With HSE, we obtain for the GeHfNi(100) surface (Pnma, no. 62) (12.9 Å slab) a calculated E_gap of 0.00 eV. Calculations on Ni_Sb in tellurantimony (antimony telluride) (on 1 of 14 sublattice sites) with BEEF-vdW (remark: doubtful: it includes the strain energy of another functional's geometry) yield a ΔE_sub of 0.93 eV. With r²SCAN, we obtain for Se8SiTa4 (F-43m, no. 216) a calculated E_gap of 0.00 eV. Calculations on Ag3Al4CuO8 (R-3m, no. 166) with r2SCAN+D4 yield a reciprocal of the direction-averaged inverse hole effective mass of 0.958 m_0, a largest normal-mode wavenumber at the simulation cell's Brillouin-zone center of 735.6 1/cm and an energy of mixing ΔE_mix (reference states: CuAlO2 and AgAlO2, both in space group R-3m) of 12.00 meV/atom. With SG4, we obtain for I_Se in NaSSeY (R3m, no. 160) (on 1 of 7 sublattice sites) (remark: doubtful: it includes the strain energy of another functional's geometry) a ΔE_sub of 1.23 eV. With BEEF-vdW, we obtain for a neutral Se vacancy (site 1 of 3) in Pt3TeS2Se3 (P3m1) (36-atom cell, from the pure elements) (remark: doubtful: it includes the strain energy of another functional's geometry) a defect formation energy of 0.78 eV. With r²SCAN, we obtain for V_Sc^{0} in CaIn6Sc (P4/mmm, no. 123) (calculated in a cell of 32 atoms) a density of states within about 0.4 eV of the Fermi energy of 0.460 states/eV per atom. With MACE-MPA-0 (machine-learned potential), we obtain for a neutral Si-on-Co antisite in ThCr2Si2-type LaCo2Si2 (I4/mmm) (25-atom cell, from the pure elements) a defect formation energy of 0.92 eV.